First-principles data

Compound & Symmetry & Case & Method & Remark & Result \\
\hline
cobalt(II) oxide (CoO) & #186 & (11-20) surface plane, 8.6 Å thick film & PBEsol & not the ground state; doubtful: the result may have an error that comes from the set-up or the analysis & E_surf 0.77 J/m^2 \\
Ta3Te2Se4 & #8 & - & r²SCAN+D3(BJ) & - & V/N 23.8 Å³ per atom \\
Ca3Mg2Ag & P4/mmm & (110) surface, 10.5 Å film & MGGAC & - & electronic density of states near the Fermi level (within about 0.2 eV) 0.760 states/eV per atom \\
barium thioaluminate (BaAl2S4) & #125 & - & PBEsol & - & V/N 24.7 Å³ per atom \\